Calculated properties

DFT-HSE06 gives an O vacancy with added 2 H near the interface of amorphous HfO2 on amorphous SiO2 (1.5 Å into the amorphous SiO2 from interface 1) (remark: one site in one model) a total spin magnetization in charge state +1 of 1 μB and a largest Hirshfeld-projected spin on any one atom, an Hf atom, charge state +1 of 0.42 μB.
PBEsol on HSE06 geometries predicts that Be on Ga's site next to Zn on Ga's site in wurtzite GaN (space group P63mc) (charge -1, spin 1/2, about C1 symmetry, nucleus: Ga with 4 N at 1.93 to 1.96 Å, 1.96 Å from the atom with the most spin) has a ⁶⁹Ga nuclear quadrupole coupling eQV_zz/h of 5.88 MHz and an integrated spin magnetization in the atom's Voronoi volume of 0.000 electrons.
RPBE on rescaled r2SCAN geometries gives a freestanding (110) thin film (t = 1.18 nm) of HfSi2 (space group Cmcm, no. 63) (20 atomic layers, both faces Si-terminated and cut 0.38 Å above the next Si layer) (remark: this method missed its lab check on elements' work functions) a work function Φ of 4.80 eV.
G0W0@ωB97X-D3(BJ)//ωB97X-D3(BJ) predicts that gaseous SnF2(OH)2 (name: difluorodihydroxotin) has an ionization energy of occupied level 1, counted from the highest, degenerate levels grouped of 13.1 eV.
transition-state theory on RPBE//r2SCAN+rVV10 gives the reaction O-H* + O-AlMe2* → (O)2AlMe* + CH4 (later ligand exchange; following O-H* + AlMe3 → O-AlMe2* + CH4; the grafted Al is bonded to one O and one OH of the surface) on α-cristobalite SiO2(101) with a single-silanol density of 4.9 nm⁻² (1.63 nm² cell) (remark: r2SCAN+rVV10 missed its lab check on barriers) a decadic logarithm of the unimolecular rate constant in s⁻¹ for barrier crossing at 100 °C of 7.2, a decadic logarithm of the unimolecular rate constant in s⁻¹ for barrier crossing at 200 °C of 8.6, a decadic logarithm of the unimolecular rate constant in s⁻¹ for barrier crossing at 300 °C of 9.4 and a decadic logarithm of the unimolecular rate constant in s⁻¹ for barrier crossing at 400 °C of 10.0.
DFT-r2SCAN gives an In atom (bonded to 5 O; 3.68 Å from the defect) at an O vacancy (charge +2; the missing O was bonded to 4 In; nearest metals In at 2.2 Å, In at 2.3 Å, In at 2.3 Å, In at 2.5 Å and In at 3.6 Å) in a-In-Ga-O (cation ratio In:Ga = 2:1) (remark: not checked against measurements; a learned potential made the glass; without the cell's charged background, about 0.2 eV higher per unit of positive charge; with the core hole its sign may differ) an initial-state indium 1s core-electron binding energy minus its mean value in the film without defects of 0.06 eV and an In 1s BE shift (initial state only, same atom, defective minus pristine) of 0.16 eV.
HSE06 on r2SCAN geometries gives an O atom (bonded to 1 In and 2 Ga at 1.87 to 2.16 Å) in amorphous In-Ga-Zn oxide (In:Ga:Zn = 3:1:1) (defect-free, quenched sample 8) (remark: such values missed their lab check; a learned potential made the glass) a ¹⁷O NMR quadrupolar coupling parameter C_Q of 5.42 MHz.
PBE0-D3(BJ) on r2SCAN+rVV10 geometries gives the reaction Nb-O + H2S → Nb-SH + H-O of one molecule with one Nb-O bond in a-Nb2O5 (at one 1.94 Å bond picked as typical, with the attacked Nb bonded to 7 O, and the leaving O to 2 Nb at an angle of 166° to the bond) (remark: barely checked against measurements; a learned potential made the glass; other bonds change too; probably about 0.2 eV too low, to judge by coupled cluster on molecules; the search is unsure in glasses with a metal; the attacked bond doesn't fully break) a transition-state energy relative to the gas-phase molecule and pristine glass of 0.71 eV and an activation energy relative to the molecule's lowest-energy state next to the bond of 0.39 eV.
ωB97M-V/SMD//B3LYP-D4 predicts that the intermediate in the aqueous cleavage of the B-O bond of B(OH)F-OSi(OH)3 (a cluster model of borosilicate glass) by H2PO4⁻ (3 further explicit waters, etchant at 1 mol/L, associative path; at this point: adduct) has a Wiberg bond index of the B–O bond to the leaving group of 0.81, a charge of the central B in Knizia's intrinsic atomic orbital scheme of 0.94 e and an intrinsic atomic orbital (IAO) charge of the departing oxygen of -0.92 e.
DFT-HSE06 gives a Ga–B defect pair (Ga_Al–B_Al) in wurtzite AlN (charge +1, spin 1/2, about C1 symmetry, nucleus: Al with 4 N at 1.86 to 1.88 Å, 1.88 Å from the atom with the most spin, the higher in isotropic coupling's size of 2 such) an integrated spin magnetization in the atom's Voronoi volume of 0.000 electrons, a l = 0 projected spin population in the atom's PAW sphere of -0.003 electrons, an integrated p spin density inside the atomic PAW sphere of -0.005 electrons and a d contribution to the site's PAW-sphere spin magnetisation of 0.004 electrons.
HISS gives F on O's site in amorphous In-Ga-Zn oxide (In:Ga:Zn = 4:2:3) (at an O site originally bonded to Ga at 1.82 Å, Zn at 1.97 Å, Zn at 2.02 Å, In at 2.26 Å) (remark: a learned potential made the glass; not checked against measurements; one site in one model) a Fermi level, counted upwards from the conduction band minimum, at which the ion takes two electrons and parts into a neutral O vacancy and a distant ion (charge +1) of 0.33 eV.
ωB97M-V/SMD//B3LYP-D4 gives Si-N bond scission by aqueous HF in Si(NH2)2(OH)-NHSiH3 (a model cluster for Si3N4) (1 further explicit water, etchant at 1 mol/L, associative path) (remark: this method missed its lab check) a Gibbs free energy of the reactant complex relative to the separated reactants at 25 °C of 5.2 kJ mol⁻¹, a free energy of the Si–F bond-forming transition state TS1 relative to the isolated reactants at 25 °C of 13.1 kJ mol⁻¹, a G(first intermediate, adduct) − G(separated reactants) at 25 °C of -55.4 kJ mol⁻¹, a ΔG(separated reactants → TS2) at 25 °C with 2 H transfers in TS2 of 21.4 kJ mol⁻¹, a Gibbs free energy of the second intermediate (adduct) relative to the separated reactants at 25 °C of -3.8 kJ mol⁻¹ and a ΔG‡ for Si-N bond cleavage via TS3 measured from the separated reactants at 25 °C of 4.1 kJ mol⁻¹.
rev-vdW-DF2 gives AlH(N(CH3)2) adsorbed on Al/Ru-terminated RuAl(110) a shortest Al–Ru bond length between adsorbate and surface of 2.43 Å, a shortest Al_ads–Al_surf distance of 2.86 Å, a shortest H–Ru bond length between adsorbate and surface of 1.68 Å, a length of the Al–N bond in the adsorbed state of 1.78 Å, a length of the C–N bond in the adsorbed state of 1.45 Å and a length of the Al–H bond in the adsorbed state of 1.97 Å.
RPBE on r2SCAN geometries gives substitutional Zn on the Ta site in amorphous Ir45Ta55 (mean over sites) (remark: not checked against measurements; a learned potential made the glass; only 2 sites gave a value) an energy of substitution with Zn and Ta chemical potentials taken from the bulk elements of 0.46 eV.
ωB97M-V/C-PCM//B3LYP-D4 gives the aqueous cleavage of the Si-Si bond of Si(SiH3)2F-SiH3 (a cluster model of silicon) by HF2⁻ with NH4⁺ (3 further explicit waters, etchant at 1 mol/L, its parts already together, associative path) (remark: this method missed its lab check) a Gibbs free energy of the reactant complex relative to the separated reactants at 25 °C of 21.5 kJ mol⁻¹, a Gibbs energy of the addition intermediate at 25 °C measured from the isolated reactants of 23.2 kJ mol⁻¹, a ΔG(25 °C) for separated reactants → TS2 (2 H transfers accompanying Si–Si cleavage) of 95.9 kJ mol⁻¹ and a ΔG_PC relative to isolated reactants (T = 25 °C) of -89.1 kJ mol⁻¹.
PBE0-D3(BJ) on r2SCAN+rVV10 geometries predicts that the reaction Si-O + HBr → Si-Br + H-O of one molecule with one Si-O bond in a-Hf2Si2O5N2 (at one 1.68 Å bond picked as typical, with the attacked Si bonded to 2 O and 2 N, and the leaving O to 1 Si and 2 Hf at angles of 92° and 127° to the bond) (remark: the same calculation in r2SCAN+rVV10 missed its lab check on reaction energies; a learned potential made the glass; other bonds change too; the search is unsure in glasses with a metal; the molecule falls apart with no barrier; the attacked bond doesn't fully break) has an energy of reaction from the separated gas molecule and glass, negative when energetically favored of 0.69 eV.
PBE0-D3(BJ)/SMD//B3LYP-D4 predicts that aqueous F⁻/NH4⁺ cleavage of the Ge–Ge bond in GeH(GeH3)2–GeH3, a cluster model for germanium (3 further explicit waters, etchant at 1 mol/L, its parts already together, direct path with no adduct) (remark: this method missed its lab check; ωB97M-V's barriers for Ge and SiGe are far above those from measured etch rates) has an effective activation Gibbs energy at 25 °C (maximum rise above the lowest preceding minimum, reactants included) of 163.3 kJ mol⁻¹ and a log10 of the reaction rate per bond in 1/s from the Eyring equation at 25 °C with the preassociated etchant complex at 1 M of -15.8.
r2SCAN on r2SCAN+rVV10 geometries predicts that an O atom (in a molecule with no bond to the surface; bonded to C; accepting an H bond from N, accepting an H bond from O) of intact adsorbed 2,2,6,6-tetramethyl-3,5-heptanedione (enol) on β-Si3N4(0001) with 6.0 NH2 and 6.0 NH per nm² (coverage 0.67 per nm²) has a Q_Bader of O (ground state) of -1.19 e.
HSE06 on r2SCAN geometries gives an O atom (bonded to 2 In and 1 Ga; 3.74 Å from the defect) at interstitial H (charge +1; as a hydroxyl; nearest metals Ga at 2.3 Å, In at 2.5 Å, Ga at 2.8 Å, In at 2.9 Å and Zn at 3.0 Å) in amorphous In-Ga-Zn oxide (In:Ga:Zn = 5:1:3) (remark: such values missed their lab check; a learned potential made the glass; includes a lasting rearrangement of the glass; the sign means little, as η is near 1) a ¹⁷O NMR quadrupolar coupling parameter C_Q of 4.20 MHz.
harmonic transition-state theory on optB88-vdW//rev-vdW-DF2 predicts that breakdown of CHCCHCH2CHC already adsorbed on platinum (111) into CCHCH2CHC* and CH* (remark: the same calculation in rev-vdW-DF2 missed its lab check on barriers; the saddle has no imaginary mode on a rigid slab) has a base-10 logarithm of the forward reaction rate constant in s⁻¹ at 200 °C of 2.5, a base-10 logarithm of the forward reaction rate constant in s⁻¹ at 300 °C of 4.4, a base-10 logarithm of the forward reaction rate constant in s⁻¹ at 400 °C of 5.7 and a base-10 logarithm of the per-site reverse rate constant in s⁻¹ at 300 °C and unit coverages of -2.6.
rev-vdW-DF2 gives the dissociation of adsorbed CH3OH into adsorbed CH2OH and H on Mo(110) at an EtCp precoverage of 2.3 nm⁻² (1.75 nm² cell) (remark: this method missed its lab check on clean surfaces' barriers; any barrier to entering the layer is left out) an apparent activation energy relative to the gas-phase reactant of 0.27 eV.
ωB97M-V/SMD//B3LYP-D4 with 12 explicit outer waters predicts that [TiO(C2H4O2)(H2O)4]^2+ + C2H4O2 <=> [TiO(C2H4O2)2(H2O)3]^2+ + H2O (aqueous) (ligand, in any protonation state: acetate) (remark: not checked against measurements, and ωB97M-V/SMD's mean absolute error on binding constants is 2.5 log units) has a log10 equilibrium constant (25 °C) of -1.9 and a Δ_rG° at 25 °C of 10.8 kJ mol⁻¹.
r2SCAN+rVV10 gives zinc and tin co-doped zinc blende GaN, 25 at.% Zn and 25 at.% Sn on the cation sublattice (stress-free, one quasi-random Ga24Zn12Sn12N48 cell) a mean atomic charge of Ga from Bader analysis of 1.64 e, a mean atomic charge of Sn from Bader analysis of 2.00 e, a mean atomic charge of Zn from Bader analysis of 1.10 e and a mean atomic charge of N from Bader analysis of -1.60 e.
HSE06 on r2SCAN geometries gives an H atom (of a hydroxyl; nearest O at 1.007 and 1.62 Å; its O has In at 2.12 Å (which has 6 O), In at 2.18 Å (6 O)) at interstitial H (charge -1; as a hydroxyl; nearest metals In at 2.5 Å, In at 2.7 Å, In at 2.8 Å, In at 2.8 Å and In at 3.1 Å) in amorphous In-Zn oxide (In:Zn = 1:1) (remark: such values missed their lab check, which had only other elements; a learned potential made the glass; it may ionize in a larger cell; metals trap two of the electrons, and in HSE06 such forms are almost never as stable as charge +1) a ²H quadrupole coupling constant C_Q of 0.178 MHz and a quadrupole asymmetry parameter η of 0.09.
r2SCAN+rVV10 predicts that AlMe2(OiPr) adsorbed on hydroxylated β-Ga2O3(010), with 5.8 terminal OH and 5.8 bridging OH per nm² (coverage 0.73 per nm², intact) (remark: not checked against measurements; counts from the monomer, though the vapour can be largely dimers; a bond of the surface opens) has an adsorbate binding energy E_b (more negative = stronger binding) of -2.23 eV.
optB86b-vdW on r2SCAN geometries predicts that Cr migration by the vacancy mechanism in TiSi2 (space group Cmcm) (on Ti's site, paired with a vacancy of Ti, axes a < c < b) (remark: the same calculation in r2SCAN missed its lab check; an upper bound) has an activation energy of diffusion at a fixed vacancy concentration of 4.43 eV.
r2SCAN+rVV10 predicts that the etch step (*Si)(*SiH)SiF2 + HF(g) + HF(g) → (*Si)SiF3 + *SiH2 + HF(g) (HF breaking the Si-Si chain bond, with a second HF as the proton's relay; once the site has reacted with 1 HF) on (110)-oriented silicon in which every top surface atom carries one H atom (1.25 nm² cell) (remark: other bonds change too) has a newly formed Si–F bond distance in the product state of 1.62 Å and a newly formed Si–H bond distance in the product state of 1.50 Å.
PBEsol on HSE06 geometries gives substitutional Cu on the Y site in cubic Y2O3 (space group Ia-3, no. 206) (charge 0, spin 1, on the Y site with 6 O at a mean 2.28 Å, about S6 symmetry, nucleus: Cu with 6 O at 2.13 Å, part of the defect and with the most spin) (remark: not checked against measurements) a C_Q(⁶³Cu) of 5.82 MHz.
harmonic transition-state theory on r2SCAN+rVV10//rev-vdW-DF2 predicts that the reaction Ir(EtCp)(chd)* → Ir(cyclo[C(CHCH3)CHCHCHCH])(chd)* + H* on Ir(211) precovered with 7.7 NH per nm² (1.82 nm² cell, chd: 1,3-cyclohexadiene) (remark: the same calculation in rev-vdW-DF2 missed its lab check on clean surfaces' barriers; may be too fast, as any rise to the separated fragments isn't counted) has a log10 of the reactive sticking coefficient at 300 °C, neglecting site blocking by the layer of 0.0.
DFT-r2SCAN gives a vacancy–N defect pair (Va_P–N_P) in 3C-GaP (charge -1, C1 symmetry, atom: the defect's N, with 4 Ga as neighbours) an ω_E (stiffest axis, all other atoms clamped) of 485 cm-1, a second-highest vibrational wavenumber from the single-atom partial Hessian (all other atoms frozen) of 472 cm-1 and a lowest principal Einstein frequency of the atom with the rest of the lattice held fixed of 423 cm-1.
DFT-r2SCAN predicts that an O atom (of a hydroxyl; neighbours Zn at 1.98 Å (which has 3 O), Zn at 2.00 Å (4 O); H at 0.977 Å; 0.98 Å from the defect) at interstitial H (charge -1; as a hydroxyl; nearest metals Zn at 2.2 Å, Zn at 2.5 Å, Ga at 2.5 Å, Ga at 2.7 Å and Ga at 2.7 Å) in a-Ga-Zn-O (cation ratio Ga:Zn = 2:1) (remark: not checked against measurements; a learned potential made the glass; the structure isn't a minimum in HSE06; metals trap two of the electrons; includes a lasting rearrangement of the glass; without the cell's charged background, about 0.2 eV higher per unit of positive charge; with the core hole its sign may differ) has an initial-state oxygen 1s core-electron binding energy minus its mean value in the film without defects of -0.07 eV and an O 1s BE shift (initial state only, same atom, defective minus pristine) of 0.32 eV.
rev-vdW-DF2//r2SCAN+rVV10 predicts that the reaction SiH(NMe2)3 → SiH(NMe2)2* + NMe2* (dissociative adsorption) on amorphous InGaZnO4 with no terminating surface groups (1.16 nm² cell) (remark: not checked against measurements; one patch of a glass that a learned potential made) has an energy change on forming the product from the separated reactants of -1.45 eV and a reaction energy referenced to the separated reactants, for the most favorable site found of -3.23 eV.